Simulation summary

Crystal, Symmetry, System, Functional, Work function [eV]
CaPtGe(100) surface, Imm2, film thickness 6.5 Å, r2SCAN, 3.7
YRuSi, Pnma, "(010) surface, 8.6 Å film", PBEsol, 3.8
WRu2Al, P4/mmm, "(110) surface, 6.3 Å film", PBEsol, 4.9
Ti6Ta2Mo(11-20) surface, P-3, film thickness 15.7 Å, HSE06, 3.4